DFT results

Formula & System & Theory & Remark & Result \\
\hline
heavily Ga-doped ZnO (P6₃mc) at a doping level of 5.9×10²⁰ cm⁻³ (1.39% of Zn replaced) & periodic charge-neutral doping, pristine r2SCAN lattice constants, SOC not included & r²SCAN & the same calculation in HSE06 missed its lab check & calculated Δ(EC − EV) on doping for the host-like band edges -0.027 eV \\
Bi-doped 4H-SiC (P6₃mc, 1.56% of Si sites substituted, 7.6×10²⁰ cm⁻³) & neutral dopant in a periodic supercell, quasi-cubic site with 4 C neighbors, undoped r2SCAN lattice parameters, 3m site symmetry, without SOC & HSE06 on r²SCAN geometries & not checked against measurements; another form is close in energy, and other methods may prefer it; other states lie between the host-like edges & calculated Δ(EC − EV) on doping for the host-like band edges -0.016 eV; calculated gap between occupied and unoccupied bands of the doped supercell at the sampled k-points 0.008 eV \\